Formula	Symmetry	Method	Splitting of the top two valence bands [eV]
AgCu2HS2O10	C2/m	r2SCAN	0.00
Ag3NbO4	C2/c	r2SCAN	0.13
CaZnH4	Cmcm	r2SCAN	0.10
RbY(SeO4)2	P-3	r2SCAN	0.00
Rb3Hg2Br5Cl2	I4/mmm	r2SCAN+rVV10	0.00
SrRh2(SeO3)4	P2/m	r2SCAN	0.14
Ba3Al2(HPO3)6	R-3	r2SCAN	0.03
Cs4ZnP2	R-3m	r2SCAN+rVV10	0.21